crystal; system; method; remark; d_min(H_molecule–Ru_surface) [angstrom]; adsorption-induced strain of the molecule's most stretched H–H bond [%]; total Bader charge of the adsorbed molecule [e]
clean (0001) surface of ruthenium; "H2 adsorbed on a full inhibitor layer of methanesulfonic acid (bound by MeSO3H → CH3SO3* + ½ H2; 5.7 per nm²), supercell area of 1.57 nm²"; r²SCAN+rVV10; the reference surface relaxed to a lower form; 1.80; 12; 0.07